compound, space group, system, theory, remark, result
B2 rubidium iodide, -, biaxially strained by -2% in the (001) plane, DFT-PBE, -, ΔE vs. the undeformed cell 3.446 meV/atom; mean in-plane stress σ_∥ (positive = tensile) -0.642 GPa
CCdSeZr, "P3m1, no. 156", -1% uniaxial strain parallel to [0001], SevenNet-l3i5 (machine-learned potential), -, ΔE vs. the undeformed cell 0.356 meV/atom; applied uniaxial stress (σ > 0 for tension) -0.472 GPa
Co2FeMnNi4, "Pmm2, no. 25", biaxially strained by +1.5% in the (001) plane, MACE-MPA-0 (machine-learned potential), -, ΔE vs. the undeformed cell 3.169 meV/atom; mean in-plane stress σ_∥ (positive = tensile) 2.893 GPa
RbAgAu6S4, Cm, +1% uniaxial strain along [010], PET-OMat-S (machine-learned potential), -, ΔE vs. the undeformed cell 1.179 meV/atom; applied uniaxial stress (σ > 0 for tension) 1.391 GPa
BaO6SnSrZr, "F-43m, no. 216", -1.5% uniaxial strain parallel to [001], rigid-ion Morse (force field), -, ΔE vs. the undeformed cell 2.950 meV/atom; applied uniaxial stress (σ > 0 for tension) -4.552 GPa
ordered CdSe0.5Te0.5, "P3m1, no. 156", biaxially strained by +0.8% in the (0001) plane, PBE+D3, -, ΔE vs. the undeformed cell 0.868 meV/atom; mean in-plane stress σ_∥ (positive = tensile) 0.541 GPa
Ga4AsSb3, Amm2, "+1% uniaxial strain along [010], other dimensions held", DFT-PBE, -, ΔE vs. the undeformed cell 0.817 meV/atom; applied uniaxial stress (σ > 0 for tension) 0.919 GPa
BiNa6Sb, "P-6m2, no. 187", +1% axial strain along [1-100] at fixed cross-section, DFT (LDA), -, ΔE vs. the undeformed cell 0.393 meV/atom; applied uniaxial stress (σ > 0 for tension) 0.419 GPa
Ge3SSe3Sn, "Pm, no. 6", +3.6% uniaxial strain parallel to [010], rev-vdW-DF2, -, ΔE vs. the undeformed cell 4.656 meV/atom; applied uniaxial stress (σ > 0 for tension) 1.723 GPa
2H-molybdenum(IV) telluride, -, +1.5% uniaxial strain parallel to [11-20], r2SCAN+rVV10, -, ΔE vs. the undeformed cell 1.936 meV/atom; applied uniaxial stress (σ > 0 for tension) 1.652 GPa
Sc3In2Al3N8, Cm, "+2.25% biaxial strain in the (010) plane, other dimensions held", PET-OMat-S (machine-learned potential), -, ΔE vs. the undeformed cell 13.49 meV/atom; mean in-plane stress σ_∥ (positive = tensile) 8.114 GPa
CCaNa4S, "P-6m2, no. 187", sheared by +1.5% between the [11-20] and [0001] axes, DFT-PBE, -, ΔE vs. the undeformed cell 0.166 meV/atom; stress in shear 0.122 GPa
Co2NiCu2Al5, P4mm, "+1.5% biaxial strain in the (001) plane, other dimensions held", SevenNet-l3i5 (machine-learned potential), -, ΔE vs. the undeformed cell 5.692 meV/atom; mean in-plane stress σ_∥ (positive = tensile) 4.667 GPa
IrRh2, "P-3m1, no. 164", biaxially strained by -0.8% in the (0001) plane, PET-MAD-S 1.6 (machine-learned potential), -, ΔE vs. the undeformed cell 3.333 meV/atom; mean in-plane stress σ_∥ (positive = tensile) -4.899 GPa
NbO4V, "P-42_1m, no. 113", biaxially strained by -2.4% in the (110) plane, CHGNet 0.3.0 (machine-learned potential), -, ΔE vs. the undeformed cell 17.19 meV/atom; mean in-plane stress σ_∥ (positive = tensile) -10.68 GPa
Ba2ZrTiO6, P4/mmm, +2.4% uniaxial strain along [110], MACE-MPA-0+D3(BJ) (machine-learned potential), -, ΔE vs. the undeformed cell 5.879 meV/atom; applied uniaxial stress (σ > 0 for tension) 5.566 GPa
H6LaO6Y, "P-6, no. 174", biaxially strained by -1.2% in the (0001) plane, PET-OMat-S (machine-learned potential), -, ΔE vs. the undeformed cell 0.817 meV/atom; mean in-plane stress σ_∥ (positive = tensile) -1.179 GPa
Cr6Ge6Y, "P6/mmm, no. 191", -0.5% uniaxial strain parallel to [0001], PET-OMAD-S (machine-learned potential), -, ΔE vs. the undeformed cell 0.406 meV/atom; applied uniaxial stress (σ > 0 for tension) -1.794 GPa
ordered Sr0.25Ca0.75Si2, "C222, no. 21", -2.4% uniaxial strain parallel to [010], DFT-PBEsol, doubtful, ΔE vs. the undeformed cell 5.366 meV/atom
As2GaIn2Sb, "P-3m1, no. 164", "biaxially strained by -2.4% in the (0001) plane, cell otherwise fixed", MACE-MPA-0 (machine-learned potential), -, ΔE vs. the undeformed cell 11.32 meV/atom; mean in-plane stress σ_∥ (positive = tensile) -3.421 GPa
yttrium monoaluminate, "R32, no. 155", +1.2% uniaxial strain parallel to [1-100], MACE-MPA-0 (machine-learned potential), -, ΔE vs. the undeformed cell 1.133 meV/atom; applied uniaxial stress (σ > 0 for tension) 2.570 GPa
CdSb4Sn2Zn, "I-4, no. 82", -3% uniaxial strain parallel to [100], DFT-PBE, -, ΔE vs. the undeformed cell 3.295 meV/atom; applied uniaxial stress (σ > 0 for tension) -0.990 GPa
N3TaW2, "Amm2, no. 38", biaxially strained by +3% in the (100) plane, MACE-MPA-0 (machine-learned potential), -, ΔE vs. the undeformed cell 37.79 meV/atom; mean in-plane stress σ_∥ (positive = tensile) 17.58 GPa
Pb3Ti2SnO9, Cm, -1% uniaxial strain along [001], MACE-MPA-0 (machine-learned potential), -, ΔE vs. the undeformed cell 0.358 meV/atom; applied uniaxial stress (σ > 0 for tension) -0.786 GPa
AlGaInN3, "Cmc2_1, no. 36", "biaxially strained by +1.5% in the (010) plane, cell otherwise fixed", CHGNet 0.3.0 (machine-learned potential), -, ΔE vs. the undeformed cell 5.784 meV/atom; mean in-plane stress σ_∥ (positive = tensile) 4.806 GPa
AsAuCa2, "Fm-3m, no. 225", "biaxially strained by +3% in the (110) plane, cell otherwise fixed", DFT-PBEsol, -, ΔE vs. the undeformed cell 15.55 meV/atom; mean in-plane stress σ_∥ (positive = tensile) 3.455 GPa
Cd5SSe2Te2, "R3m, no. 160", +0.5% uniaxial strain parallel to [0001], Stillinger-Weber (force field), -, ΔE vs. the undeformed cell 0.175 meV/atom; applied uniaxial stress (σ > 0 for tension) 0.383 GPa
O6Si2Ti, "C2, no. 5", "biaxially strained by +1.5% in the (001) plane, cell otherwise fixed", rigid-ion Morse (force field), -, ΔE vs. the undeformed cell 1.373 meV/atom; mean in-plane stress σ_∥ (positive = tensile) 1.040 GPa
FeCo3, Pmmm, -2% uniaxial strain along [010], EAM (force field), -, ΔE vs. the undeformed cell 0.808 meV/atom; applied uniaxial stress (σ > 0 for tension) -0.956 GPa
Na4O5Te, "P-1, no. 2", biaxially strained by -3.6% in the (100) plane, DFT-PBE, -, ΔE vs. the undeformed cell 15.31 meV/atom; mean in-plane stress σ_∥ (positive = tensile) -5.408 GPa
BaO6SnSrTi, "Pmmm, no. 47", biaxially strained by +1.2% in the (100) plane, PET-MAD-S 1.6 (machine-learned potential), -, ΔE vs. the undeformed cell 3.999 meV/atom; mean in-plane stress σ_∥ (positive = tensile) 3.990 GPa
high quartz (silicon dioxide), -, biaxially strained by -1.5% in the (11-20) plane, DFT-PBEsol, -, ΔE vs. the undeformed cell 4.455 meV/atom; mean in-plane stress σ_∥ (positive = tensile) -3.065 GPa